Simulation summary

At the r²SCAN level, LaPr<sub>4</sub>Ga (P4/mmm) shows a density of 6.35 g/cm^3, an energy relative to competing phases of 40 meV atom⁻¹ and a N(E<sub>F</sub>) of 0.91 per eV per atom.
According to Boltzmann equation in r²SCAN, ordered Ga<sub>0.25</sub>Al<sub>0.75</sub>N (R3m) (temperature: 300, grain: 20) has an isotropic average of the lattice thermal conductivity tensor at 300 K (Boltzmann transport, r2SCAN meta-GGA) of 137.22 W/(m·K), a lattice contribution to the thermal conductivity along the least conducting axis at 300 K, calculated by solving the BTE with the r²SCAN functional of 75.39 W/(m·K), a lattice thermal conductivity anisotropy ratio κ<sub>max</sub>/κ<sub>min</sub> at 300 K (BTE, r2SCAN) of 2.23, an average relative linewidth ⟨Γ/ω⟩ at 300 K from the r2SCAN phonon Boltzmann equation of 0.22 %, a r2SCAN BTE coherent share of κ<sub>lat</sub> at 300 K of 1.07 % and an average lattice thermal conductivity at 300 K for a grain size of 20 nm (r2SCAN) of 21.0 W/(m·K).
At the Boltzmann transport with scattering in proportion to the density of states (r²SCAN's bands fitted to HSE06's, with spin-orbit coupling) level, ScGeSbTe<sub>4</sub> (Pnma) (temperature: 900, bands: hse06, doping: 19) shows a Seebeck coefficient at 900 K and an electron concentration of 10¹⁹ cm⁻³ (scattering rate proportional to the DOS) of -228 μV K⁻¹ and a Seebeck coefficient at 900 K and a hole concentration of 10¹⁹ cm⁻³ (scattering rate proportional to the DOS) of 283 μV K⁻¹.
According to r²SCAN+rVV10, AgAlTeS (Cc) has a density of 4.85 g/cm^3, an energy relative to competing phases of 61 meV atom⁻¹ and an atomisation energy per atom of 3.74 eV/atom.